## gas-phase intermediate on the protolysis route from IrClF₅ + HCl to IrCl₂F₄ + HF, quartet, whose only reacting bonds are the old Ir-F and the new H-F
ωB97X-D3(BJ) results
entropy minus the summed entropies of the isolated reactants, all at 1 bar and 298 K: -114.3 J/(mol K)
additional inter-reactant F–Cl bond distance: 2.40 Å
Mayer bond order (MBO) of the additional F–Cl bond linking the reactants: 0.17
Hirshfeld group charge Q of the atoms originating from the first reactant: -0.22 e
α minus β electron population on the first reactant's atoms: 2.14